Simulation summary

| Crystal | Symmetry | System | Functional | EA [eV] |
|---|---|---|---|---|
| Pt3NiO8 | R-3m | sheet, 1-layer-thick film | r2SCAN+rVV10 | 6.45 |
| ZnBr2 (110) | I-42d | 8.2 Å slab | r²SCAN | 3.60 |